First-principles data

At the DFT (r2SCAN) level, BaSnGe in P63/mmc, No. 194 shows a volume-normalised absorption cross-section of a small spherical particle in water over 400–700 nm of 11 μm²/μm³ and a volume-normalised absorption cross-section of a small spherical particle in water over 700–1350 nm of 3.3 μm²/μm³.
According to r²SCAN+rVV10, TaVS4 in P2/m, No. 10 has a highest spin moment in any atom-centred sphere of 1.41 μ_B.
According to r²SCAN+rVV10, C14H15ClN4O in P-1, No. 2 has a convex hull distance ΔE_hull of 226 meV atom⁻¹, a cohesive energy per atom of 4.87 eV/atom and a calculated density of 1.45 g/cm³.
At the hybrid DFT (HSE06) level, CsPaV2O7 in P4/mmm shows a largest absolute integrated magnetization in any V atomic sphere of 0.69 μ_B.
At the r²SCAN shifted to the HSE06 gap level, MgScNpO6 in P-31c, No. 163 shows an E_onset (direct absorption, α = 1/μm) of 2.91 eV, a theoretical onset energy in excess of the band gap Eg of 0.06 eV, an E_onset (direct absorption, α = 10/μm) of 3.98 eV, a direct optical absorption coefficient α at λ = 589 nm of 0.00 per μm and an ideal solar cell efficiency for a 0.5 μm thick absorber with direct absorption only of 5.4 %.
According to r²SCAN+SOC, TiCoRuGe in F-43m, No. 216 has a magnetocrystalline anisotropy constant of -0.18 MJ/m³ and a magneto-crystalline anisotropy energy E_MCA of -0.061 meV per magnetic atom.
According to DFT (r2SCAN), the 193Ir Mössbauer effect in IrCu4Zn4 in I4/mmm, No. 139 has an Ir Mössbauer shift δ (w.r.t. Ir metal) of -0.53 mm/s.
At the DFT (r2SCAN) level, Mg2InGa8 in P4/mmm, No. 123 shows a dNN(Ga–Ga) of 2.87 angstrom, a nearest-neighbour Mg–Ga distance of 2.89 angstrom and a nearest-neighbour In–Ga distance of 2.95 angstrom.